Compound; Symmetry; Functional; Result
La2(C3H2O6)3·6H2O; R32; r2SCAN+rVV10; "electrons per atom (filled shells, La 5d) 1.1; band centre from the valence band top (filled shells, La 5d) -3.94 eV; electrons per atom (filled shells, La 4f) 0.2; band centre from the valence band top (filled shells, La 4f) -2.74 eV; electrons per atom (filled shells, H 1s) 0.4; band centre from the valence band top (filled shells, H 1s) -7.07 eV"
intermetallic Cu₁₄InGa; P4/mmm; r²SCAN; states at the Fermi level 0.30 per eV per atom
V₂CuTe₂O₁₀; P1̄; r2SCAN shifted to the HSE06 gap; "onset of direct absorption at 1 per μm 3.04 eV; calculated onset above band gap 0.05 eV; onset of direct absorption at 10 per μm 3.45 eV; direct absorption at 589 nm 0.00 per μm; efficiency of an ideal solar cell 0.5 μm thick by direct absorption 3.3 %"
dysprosium nickel phosphide (DyNi₂P₂); I4/mmm; r²SCAN; mean interband ε2 from 800 to 2500 nm 26